DFT results

the reaction SiBrI* → SiI* + Br* on Sc/Si-terminated ScSi(010) (axes c < a < b) by r²SCAN+rVV10//rev-vdW-DF2 (remark: the same calculation in rev-vdW-DF2 missed its lab check; no saddle was found on the path; further bonds break past the saddle) → energy of the proposed path's top above the adsorbed reactant 0.20 eV
the reaction Al(CH3)* → Al* + CH3* on Al/Co-terminated CoAl(110) precovered with 7.7 Al(CH3) per nm², 0.91 nm² cell by optB88-vdW//rev-vdW-DF2 (remark: the same calculation in rev-vdW-DF2 missed its lab check on clean surfaces' barriers; no saddle, and the path may rise further) → energy of the proposed path's top above the adsorbed reactant 2.40 eV, energy of the proposed path's top above the separately adsorbed products 0.30 eV
splitting of surface-bound Si₂H₆ into adsorbed SiH₃SiH₂ and one hydrogen adatom on the silicon-terminated (110) face of Mo₃Si precovered with 8.9 chlorine atoms per square nanometer, slab cell with a surface area of 1.35 nm² by RPBE//rev-vdW-DF2 (remark: an adsorbed state may be short-lived; the layer rearranges into a higher form than its reference, and a lower one may exist; no saddle, and the path may rise further; the reactant is unbound in this method, so this means little) → energy of the proposed path's top above the adsorbed reactant 2.13 eV
the reaction Ni(tmeda)Cl* → NiCl* + tmeda* on Al-terminated NiAl(100), tmeda: tetramethylethylenediamine by r²SCAN+rVV10//rev-vdW-DF2 (remark: the same calculation in rev-vdW-DF2 missed its lab check; no saddle was found on the path) → energy of the proposed path's top above the adsorbed reactant 0.63 eV